DFT results

Calculations on body-centered cubic molybdenum with HSE12 yield a density of electronic states g(E) within roughly 0.4 eV on either side of the Fermi level of 0.381 states/eV per atom.